Computed values

When an O atom (bonded to 3 In and 1 Zn; 2.74 Å from the defect) at an O vacancy with one H 2.5 Å away (charge -1; as H on metal; the missing O was bonded to 2 In and 2 Zn; the metals nearest to the vacant site are In at 1.7 Å, Zn at 1.8 Å, In at 2.1 Å, Zn at 2.3 Å and Ga at 3.4 Å) in low-density amorphous structure of InGaZnO$_{4}$ at 5.24 grams per cubic centimetre is calculated with HSE06 on r2SCAN geometries (remark: such values missed their lab check; a learned potential made the glass; it may ionize in a larger cell; metals trap two of the electrons, and in HSE06 such forms are almost never as stable as charge +1), the C_Q(¹⁷O) is 1.92 MHz.
When an O atom (neighbours Ga at 1.89 Å (which has 5 O), In at 2.16 Å (6 O), In at 2.20 Å (6 O), In at 2.37 Å (5 O)) in a-InGaO (In:Ga = 1:1) (defect-free, melt-quenched sample 8, broadened by 1 eV, energy scale aligned to the experimental peak of ZnO) is calculated with r2SCAN with a full core hole (remark: such values missed their lab check; a learned potential made the glass), the oxygen K-edge photoabsorption onset (defined by σ reaching 0.25 Mb) is 532.27 eV, the spectral centroid E$_{c}$ of the oxygen K-edge absorption in the range 528 to 548 eV is 538.36 eV, the location of the 1st of 2 maxima in the O K-edge absorption cross-section is 533.8 eV and the O K-edge XAS peak position (peak 2 of 2) is 540.0 eV.
When Sr on Hf's site next to Ta on Hf's site in HfZrO4 (Pc) (polar orthorhombic phase, Hf and Zr in alternate (001) planes, charge -2, spin 1/2, about C1 symmetry, nucleus: O with 1 Ta at 2.04 Å, 1 Zr at 2.13 Å and 1 Hf at 2.14 Å, 2.04 Å from the atom with the most spin) is calculated with r2SCAN on HSE06 geometries, the ¹⁷O C$_{Q}$ is 2.33 MHz and the net spin within the atom's Voronoi cell is 0.040 electrons.
When an ordered alloy with Mg on 1 of 16 Ge sites in Ge (Fd-3m) (neutral Ge15Mg cell of symmetry F-43m, in tension along [111], other stresses relaxed) is calculated with DFT (r2SCAN), the transverse strain ε_[1-10] under an applied tensile strain of 1% is -0.2 %, the transverse strain ε_[1-10] under an applied tensile strain of 2.5% is -0.7 %, the transverse strain ε_[1-10] under an applied tensile strain of 5% is -1.3 %, the transverse strain ε_[1-10] under an applied tensile strain of 7.5% is -1.8 %, the transverse strain ε_[1-10] under an applied tensile strain of 10% is -2.1 % and the transverse strain ε_[1-10] under an applied tensile strain of 12.5% is -2.4 %.
We ran DD-PBE0 on HSE06 geometries on the complex formed by a substitutional N impurity at the O site and an Al monovacancy (N$_{\mathrm{O}}$–V$_{\mathrm{Al}}$) in θ-Al$_{2}$O$_{3}$ (C2/m) (charge -2, spin 1, on the Al site with 4 O at a mean 1.77 Å and the O site with 3 Al at a mean 1.83 Å, about Cs symmetry, nucleus: Al with 4 O at 1.75 to 1.81 Å, 4.05 Å from the atom with the most spin) (remark: the isotropic part lacks core polarization) and found that its ²⁷Al isotropic hyperfine coupling constant is 4.79 MHz and its ²⁷Al dipolar hyperfine coupling b (A$_{∥}$ = a$_{iso}$ + 2b) is 0.71 MHz.
When the gas-phase oxidative addition MoCp2 + GeH4 → MoH(GeH3)Cp2 is calculated with transition-state theory with Eckart tunneling on r2SCAN-D4//ωB97X-D3(BJ) (remark: the same calculation in ωB97M-V missed its lab check on rates; spin-contaminated; needs a change of spin, so may be far slower; another path, which needs no crossing of spins, may set the rate; may be far slower at low pressure), the log10(k$_{∞}$/cm³ molecule⁻¹ s⁻¹) at 100 °C on the singlet surface is -17.1, the log10(k$_{∞}$/cm³ molecule⁻¹ s⁻¹) at 200 °C on the singlet surface is -16.2, the log10(k$_{∞}$/cm³ molecule⁻¹ s⁻¹) at 300 °C on the singlet surface is -15.5 and the log10(k$_{∞}$/cm³ molecule⁻¹ s⁻¹) at 400 °C on the singlet surface is -15.0.
We ran HSE06 ΔSCF on r2SCAN+rVV10 geometries on a surface Zr atom (bonded to 6 O, and to F of the adsorbate; 0.9 Å below the adsorbate-free surface's top heavy atom; one of 2 alike) beside intact adsorbed octafluorocyclobutane on ZrO$_{2}$(-111) (monoclinic, clean surface) (surface coverage 0.75 nm⁻²) (remark: its lab check passed, but had no case like this; its calibration, in a metal, may not carry over; less sure for a transition metal in a compound) and found that its Zr 3d5/2 core ionization energy (relative to the vacuum level of the surface with no adsorbate, calibrated using one experimental peak) is 186.73 eV.
We ran r2SCAN with semicore states on an O atom (bonded to 3 In and 1 Ga at 1.97 to 2.32 Å) in a-InGaO (In:Ga = 3:1) (sample 6, generated by quenching, no defect introduced) (remark: such values missed their lab check; a learned potential made the glass) and found that its C_Q(¹⁷O) is 2.40 MHz.
When randomly placed Ru atoms on Al sites in ScAl$_{3}$ (Pm-3m) (c = 5.8/100 per lattice site, or 8% relative to Al sites only, static ions, directional average) is calculated with r2SCAN + Kubo-Greenwood on PBEsol geometries, the ρ$_{res}$ is 114 μΩ·cm and the specific residual resistivity of the defects ρ$_{0}$/c is 20 μΩ cm per % of sites.
We ran binary-encounter-Bethe (BEB) theory on G0W0 levels//ωB97X-D3(BJ) on gaseous tBuF (name: tert-butyl fluoride) (remark: not checked against measurements) and found that its electron collisional ionisation rate coefficient in a Maxwellian plasma with kT_e = 2 eV is 1e-16 m³/s, its electron collisional ionisation rate coefficient in a Maxwellian plasma with kT_e = 3 eV is 1.2e-15 m³/s, its electron collisional ionisation rate coefficient in a Maxwellian plasma with kT_e = 5 eV is 1.1e-14 m³/s and its electron collisional ionisation rate coefficient in a Maxwellian plasma with kT_e = 10 eV is 7e-14 m³/s.
When an O atom (neighbours Zn at 1.92 Å (which has 4 O), Zn at 2.07 Å (4 O), In at 2.11 Å (5 O), In at 2.43 Å (5 O); 2.37 Å from the defect) at interstitial H (charge -1; as H on metal; nearest metals In at 1.8 Å, In at 1.9 Å, Zn at 2.9 Å, Zn at 3.0 Å and Zn at 3.2 Å) in a-InZnO (In:Zn = 1:1) is calculated with LAK on r2SCAN geometries (remark: such values missed their lab check; a learned potential made the glass; usually not the lowest form at this charge), the C_Q(¹⁷O) is 4.83 MHz and the electric-field-gradient (EFG) asymmetry η is 0.69.
We ran r2SCAN+rVV10 on cadmium-doped wurtzite ZnO (25% of cation sites) ((0001) film, -2% biaxial strain, Zn$_{36}$Cd$_{12}$O$_{48}$ SQS cell, homogeneous polarization switching via the h-BN-like structure) (remark: this method missed its lab check; real films switch at far lower fields) and found that its intrinsic switching field from the maximum slope of the energy path, forward is 61.0 MV/cm and its intrinsic E$_{c}$ from the steepest slope of the path (backward) is 61.0 MV/cm.
When a substitutional Ag impurity at the Zn site (Ag$_{\mathrm{Zn}}$) in wurtzite ZnO (direction-averaged, defect charge -1, carrier-phonon scattering not included) is calculated with r2SCAN + T-matrix and Boltzmann transport (remark: this method missed its lab check on dopants that give free carriers; the defect's scattering is probably a little low; rough, as an atom is too loosely held to be harmonic), the critical defect density n$_{c}$ for a 10% loss of lattice thermal conductivity (LTC) at room temperature is 8.2e+18 cm^-3 and the critical defect density n$_{c}$ for a 50% loss of lattice thermal conductivity (LTC) at room temperature is 1.4e+20 cm^-3.
We ran HSE06//r2SCAN+rVV10 on AlN(10-10), with one NH2 on each top Al and one H on each top N, after adsorbing 8.6 HCl per nm² (0.93 nm² cell) (remark: a rebuilt layer, which a real surface needn't reach) and found that its vacuum-level shift ΔE$_{vac}$ from the unmodified surface, with the slab-interior potential as reference is 1.17 eV.
When solid C12H28GeN2O2Se (SMILES CC1(C)C[N+](C)(C)[Ge-]2([Se-])([O]1)[O]C(C)(C)C[N+]2(C)C) (P21/c phase, molecular solid, 4 formula units in each primitive cell) is calculated with rev-vdW-DF2 (remark: this method missed its lab check on differences between like compounds; this functional's sublimation energies depend on the pseudopotentials), the magnitude of the static lattice energy (vibrations neglected) is 121.0 kJ/mol, the heat of sublimation at 298 K (approximated as static energy − 2RT) is 116.1 kJ/mol, the intermolecular cohesive energy (molecules fixed in their crystal conformation) is 124.3 kJ/mol and the ΔE$_{intra}$ (crystal conformation → relaxed gas-phase conformation) is -3.3 kJ/mol.
We ran RPBE on r2SCAN geometries on the recoil ejection of O from the surface of reconstructed clean m-HfO$_{2}$(001) surface (primary knock-on atom O, 1.59 Å deeper than the outermost atom, 3 O–Hf bonds to the slab, directed along the normal toward vacuum, 1.06 nm² cell, 0 K) (remark: not checked against measurements) and found that its single-point removal energy of neutral O with no geometry optimization is 9.08 eV.
We ran RPBE//rev-vdW-DF2 on F transfer from adsorbed SiFN(CH$_{3}$)$_{2}$ to the Mo/Si-terminated tetragonal MoSi$_{2}$(110) surface to give SiN(CH$_{3}$)$_{2}$* and F* and found that its intrinsic activation energy of the surface step, from the adsorbed reactant is 0.94 eV.
We ran DFT (r2SCAN) on Li on Ga's site next to Mn on Ga's site in wurtzite GaN (P63mc) (charge -2, Cs symmetry) and found that its ⟨d(Li–N)⟩ over 3 N neighbors of the defect Li is 2.018 Å and its net spin magnetic moment is 4 μ_B.
We ran CCSD(T)//ωB97X-D3(BJ) on the dissociation of WHCl$_{5}$ into WHCl$_{4}$ and Cl in the gas phase (remark: not checked against measurements) and found that its ΔE$_{diss}$(0 K) is 2.17 eV.
When Sb on Ga's site in zinc-blende GaP (F-43m) (net spin 1 μB at charge +1 and 0 μB at charge 0) is calculated with DFT (r2SCAN) (remark: this method missed its lab check), the (+/0) donor level above the valence band is 1.11 eV and the (+/0) donor level below the conduction band is 0.74 eV.
When anatase-phase TiO$_{2}$ in which 2 La and 1 W replace Ti atoms in a cell of 8 formula units (lowest-energy config. found, stress σ = 0, s.g. P1, ideal anatase axes a ≤ b) is calculated with DFT (PBEsol) (remark: not checked against measurements; the anatase cell is probably only metastable; the anatase cell is partly reconstructed), the largest deviation of α, β or γ from 90° is 11.4 °.
We ran hybrid DFT (HSE06) on the complex formed by a substitutional Cl impurity at the C site and a substitutional P impurity at the Si site (Cl$_{\mathrm{C}}$–P$_{\mathrm{Si}}$) in 4H-SiC (4H polytype, charge -1, spin 1/2, on the hexagonal site of C and the quasi-cubic site of Si, about C1 symmetry, nucleus: P with 3 C at 1.80 to 1.81 Å and 3 Si at 2.47 to 2.48 Å, part of the defect, 4.19 Å from the atom with the most spin) (remark: rough, as it's sensitive to the k-mesh; the isotropic part lacks core polarization) and found that its ³¹P Fermi contact hyperfine constant is 1.45 MHz and its axial hyperfine parameter b of phosphorus-31 (with A∥ = a + 2b) is 1.63 MHz.
We ran r2SCAN-D4//rev-vdW-DF2 on the sublimation 1/2 Ti2(dmae)4(C2H4O2)2(s) → TiC10H24N2O4(g) (C2H4O2 has SMILES [O-]CC[O-]) (molecular crystal, sp. gr. P-1, Z(primitive) = 1) (remark: the same calculation in rev-vdW-DF2 missed its lab check on differences between like compounds) and found that its magnitude of the static lattice energy (vibrations neglected) is 130.9 kJ/mol and its Δ$_{sub}$H at 298 K is 127.1 kJ/mol.
We ran PBEsol on HSE06 geometries on the complex formed by a substitutional Al impurity at the Ti site and a H interstitial (Al$_{\mathrm{Ti}}$–H$_{\mathrm{i}}$) in rutile TiO$_{2}$ (charge +1, spin 1/2, about C1 symmetry, nucleus: O with 2 Ti at 1.85 to 2.06 Å and 1 Al at 1.95 Å, 2.68 Å from the atom with the most spin) (remark: the sign means little, as η is near 1) and found that its ¹⁷O C$_{Q}$ is -1.60 MHz.